{"compound": "SnCd₂Se₂S₂", "space_group": "Fmm2, #42", "method": "r²SCAN", "mean bond length at the S site for 3-fold coordination [Å]": 2.507}
{"compound": "Sb₄Te₄SeS₃", "space_group": "P1, #1", "method": "GGA-PBEsol", "mean bond length at the S site for 3-fold coordination [Å]": 2.672}
{"compound": "Zn₂ScSbS₃O₃", "space_group": "P1, #1", "method": "r²SCAN", "mean bond length at the S site for 3-fold coordination [Å]": 2.413}
{"compound": "Zn₂Rb₂OSeS", "space_group": "Cm, #8", "method": "HSE", "mean bond length at the S site for 3-fold coordination [Å]": 2.439, "mean bond length at the Se site for 3-fold coordination [Å]": 2.542}